Computed values

Crystal	Symmetry	Theory	Result
In2LiNaTe4	R-3m	DFT-HSE06	calculated min. direct gap 0.71 eV; calculated energy gap including spin-orbit interaction 0.22 eV
titanium pyroarsenate	C2	DFT-HSE06	calculated min. direct gap 4.95 eV; calculated energy gap including spin-orbit interaction 4.73 eV; mass per unit volume 4.05 g/cm³; ΔE vs. competing phases 18 meV per atom
In2SrBa2O6	C2/m	DFT-HSE06	calculated min. direct gap 2.91 eV; calculated energy gap including spin-orbit interaction 2.15 eV; mass per unit volume 6.16 g/cm³; ΔE vs. competing phases 43 meV per atom
InTlSeS	R3m	DFT-HSE06	calculated min. direct gap 1.46 eV; calculated energy gap including spin-orbit interaction 0.73 eV
KB5C	P4mm	DFT-HSE06	calculated min. direct gap 1.72 eV
CsAlGeO4	P21	DFT-HSE06	calculated min. direct gap 5.55 eV; calculated energy gap including spin-orbit interaction 5.55 eV
MgK2GeTe4	I-42m	DFT-HSE06	calculated min. direct gap 1.43 eV; calculated energy gap including spin-orbit interaction 1.19 eV
Cu2SrGeSe4	P3121	DFT-HSE06	calculated min. direct gap 1.63 eV; calculated energy gap including spin-orbit interaction 1.56 eV